DD-PBE0 on HSE06 geometries run on 2H-aluminum nitride, defect pair of Be at the Al position and a missing N atom, charge -1, spin 1/2, about Cs symmetry, nucleus: N with 4 Al at 1.86 to 1.94 Å, 4.78 Å from the atom with the most spin, mean of 2 alike finished: a_iso(¹⁴N) = 25.4 MHz, nitrogen-14 anisotropic hyperfine parameter (A∥ − a)/2 = 1.94 MHz, spin density integrated over the atom's Voronoi cell = 0.050 electrons
HSE06 run on β-Si3N4 (P63/m), Ag on Si's site, charge +1, spin 2, about Cs symmetry, nucleus: N with 2 Si at 1.69 to 1.71 Å and 1 Ag at 2.02 Å, 3.35 Å from the atom with the most spin, mean of 2 alike (remark: the ground state is unsure) finished: a_iso(¹⁴N) = 6.26 MHz, nitrogen-14 anisotropic hyperfine parameter (A∥ − a)/2 = 5.62 MHz, ¹⁴N nuclear quadrupole coupling constant = 3.08 MHz, ηQ = 0.46, spin density integrated over the atom's Voronoi cell = 0.567 electrons, net s-electron spin within the atom's projector augmented-wave sphere = 0.016 electrons
PBEsol on HSE06 geometries run on α-gallium nitride, defect pair of B at the Ga position and Zn at the Ga position, charge 0, spin 1/2, about C1 symmetry, nucleus: N with 3 Ga at 1.93 to 1.94 Å, with the most spin finished: a_iso(¹⁴N) = 18.9 MHz, nitrogen-14 anisotropic hyperfine parameter (A∥ − a)/2 = 27.3 MHz, ¹⁴N nuclear quadrupole coupling constant = 2.64 MHz, spin density integrated over the atom's Voronoi cell = 0.601 electrons
HSE06 run on h-boron nitride (P6₃/mmc), defect pair of Be at the B position and Si at the B position, at the measured lattice, charge +1, spin 1/2, about C1 symmetry, nucleus: N with 2 B at 1.45 to 1.46 Å and 1 Be at 1.58 Å, with the most spin finished: a_iso(¹⁴N) = 17.7 MHz, nitrogen-14 anisotropic hyperfine parameter (A∥ − a)/2 = 27.4 MHz, ¹⁴N nuclear quadrupole coupling constant = 5.10 MHz, ηQ = 0.66, spin density integrated over the atom's Voronoi cell = 0.557 electrons, net s-electron spin within the atom's projector augmented-wave sphere = 0.013 electrons